Computed values

Crystal  Space group  System  Functional  Result
GeSi11  C2  +2.25% shear strain between [100] and [010]  DFT-LDA  strain-induced change in total energy 2.371 meV atom⁻¹; stress in shear 1.687 GPa
AgNiCo2  P3m1, trigonal  uniaxial strain ε = -1% along [0001]  EAM (force field)  strain-induced change in total energy 0.724 meV atom⁻¹; axial stress under uniaxial loading (tensile positive) -1.826 GPa